Within r2SCAN+D3(BJ), C10H6Cl2N2S2 in P-1, triclinic (at p = 1 GPa) is found to have a wavenumber of the lowest-lying optical phonon at the Brillouin zone centre (negative if imaginary) of 60.94 cm^-1. Within rev-vdW-DF2, CaSnI4 in C2/m, monoclinic is found to have a V/N of 40.5 Å^3/atom. Within PBEsol, Mn3IrN in Pm-3m, cubic (remark: not the ground state; doubtful) is found to have a D(E) averaged from about 0.2 eV below to about 0.2 eV above EF of 1.280 states/eV per atom. LaTlS2 in R-3m was studied in MACE-MPA-0 (machine-learned potential), where its C44 equals 18.02 GPa, its ν_VRH equals 0.281, its vL (polycrystal) equals 3.411 km s⁻¹, its transverse wave speed cT in a polycrystalline solid equals 1.882 km s⁻¹ and its ΘD (elastic) equals 201.1 K. Ta2Ni5Pd5 in Pmmm was studied in optB88-vdW, where its D(E) averaged from about 0.4 eV below to about 0.4 eV above EF equals 0.766 states/eV per atom. Zr3NbCN3 in P4/mmm was studied in MACE-MPA-0 (machine-learned potential), where its V/N equals 12.0 Å^3/atom. Within r2SCAN, Ni4GeSi3 in P4mm, tetragonal (remark: without LO-TO splitting) is found to have a maximum zone-center phonon frequency (no LO-TO splitting) of 393 cm^-1. Within HSE06+D3, Ga8TeSe4S3 in P3m1, trigonal (under biaxial strain of -2.4% in the (0001) plane, other dimensions fixed) is found to have a calculated smallest direct gap of 1.085 eV.